Calculated properties

[DFT-PBEsol] BaPbSn2O6 (No. 25): elastic Debye temperature θD = 439.4 K
[PBE+U] Zn5Se3Te2 (No. 44), +2% [001] uniaxial strain: calculated minimum direct energy gap = 1.028 eV
[DFT (r2SCAN)] HfZr2TiO8 (No. 21), under biaxial strain of +3% in the (001) plane, other dimensions fixed: calculated minimum direct energy gap = 3.293 eV
[HSE06@PBE] wurtzite AlSb: calculated minimum direct energy gap = 1.589 eV [lab value: AlSb (F-43m): smallest direct gap 2.22 eV (300 K, optical)]